compound  method  remark  result
crystalline Zr3ScN4 on amorphous ZrO2  r²SCAN  a learned potential made the glass  work function of the parted electrode 2.191 eV; unrelaxed work of separation 2.455 J/m²
GaSb (100)/ZrIr3 interface  r²SCAN with HSE06 band edges  this method failed its lab check  electron barrier 0.51 eV; hole barrier 0.03 eV
W0.75Mo0.25S2/PtSSe van der Waals heterostructure  r²SCAN+rVV10 with HSE06 band edges  -  electron barrier from the lower sheet into the upper 0.017 eV
Cu(111) on V2O5(001) (shcherbinaite structure)  r²SCAN+rVV10 with HSE06 band edges  -  electron barrier 0.47 eV